According to r2SCAN with spin-orbit coupling, by independent particles and with the shift to HSE06's gap, at 589 nm, tetragonal Li2PbHfF8 (I-4) (gap: HSE06, wavelength: 589, thickness: 500) has a refractive index n at 589 nm with SOC (below the direct band gap) of 1.634 and an optical birefringence at λ = 589 nm (spin-orbit interaction included, provided ħω is below the direct bandgap) of 0.013.